Calculated properties

surface reaction HCOOH_ads → HCO_ads + OH_ads on Mo(110) with a F precoverage of 7.1 × 10¹⁴ atoms/cm², 1.12 nm² cell / harmonic transition-state theory on RPBE//rev-vdW-DF2 (remark: the barrier may be too high, as the path starts above the reactants' lowest state; the layer rearranges into a higher form than its reference, and a lower one may exist; any barrier to entering the layer is left out) / log10 of the reactive sticking coefficient at 300 °C, neglecting site blocking by the layer -8.2
dissociation of adsorbed O$_{2}$ into 2 O adatoms on Ru(0001) with C$_{2}$H$_{5}$ preadsorbed at 5.9 nm⁻², 1.02 nm² cell / harmonic transition-state theory on rev-vdW-DF2 (remark: this method missed its lab check on clean surfaces' barriers; any barrier to entering the layer is left out; no saddle was found on the path) / log10 of the reactive sticking coefficient at 300 °C, neglecting site blocking by the layer 0.0
HCl* dissociation into Cl* and H* on I-covered Rh(111) (6.0 I atoms nm⁻²), 1.01 nm² cell / harmonic transition-state theory on optB88-vdW//rev-vdW-DF2 (remark: the same calculation in rev-vdW-DF2 missed its lab check on clean surfaces' barriers; any barrier to entering the layer is left out) / log10 of the reactive sticking coefficient at 300 °C, neglecting site blocking by the layer -0.2
reaction Ir(EtCp)(cod)* → Ir(cyclo[CCH2CH2CHCHCH2CH2CH])(EtCp)* + H* on Ir(111) precovered with 0.6 (EtCp) per nm², 1.61 nm² cell, cod: 1,5-cyclooctadiene / harmonic transition-state theory on optB88-vdW//rev-vdW-DF2 (remark: the same calculation in rev-vdW-DF2 missed its lab check on clean surfaces' barriers; any barrier to entering the layer is left out; may be too fast, as any rise to the separated fragments isn't counted) / log10 of the reactive sticking coefficient at 300 °C, neglecting site blocking by the layer 0.0